{"compound": "4H-SiC", "system": "complex formed by B substituting for Si and vanadium substituting for Si, 4H polytype, charge -1, spin 1/2, on the hexagonal site of Si and the quasi-cubic site of Si, about C1 symmetry, nucleus: Si with 4 C at 1.88 to 1.90 Å, 3.01 Å from the atom with the most spin", "method": "DD-PBE0 on HSE06 geometries", "remark": "the isotropic part lacks core polarization", "isotropic ²⁹Si hyperfine coupling a [MHz]": -24.2, "axial ²⁹Si hyperfine coupling b (A∥ = a + 2b) [MHz]": -1.15}
{"compound": "Si-I", "system": "complex formed by a substitutional Pt atom and a substitutional S atom, charge 0, spin 1, about C3v symmetry, nucleus: Si with 4 Si at 2.36 Å, 7.7 Å from the atom with the most spin, mean of 6 alike", "method": "HSE", "remark": "the ground state is unsure; sensitive to the k-mesh; rough, as it's sensitive to the k-mesh; the isotropic part lacks core polarization", "isotropic ²⁹Si hyperfine coupling a [MHz]": -3.79, "axial ²⁹Si hyperfine coupling b (A∥ = a + 2b) [MHz]": -0.80}